DFT results

Calculations on TiMoCu (P4/nmm, no. 129) with DFT-r2SCAN yield a formation energy of -0.17 eV per atom.

With DFT-r2SCAN, we obtain for Ti5Zn4Al (P4/mmm) a total magnetic moment per atom of 0.28 μB/atom.

Calculations on Mg2CrV3O8 (R-3) with r2SCAN+U yield a CBM effective mass of 10.00 m₀.

With r2SCAN+U, we obtain for TlWF6 (P-1, no. 2) a CBM effective mass of 13.00 m₀.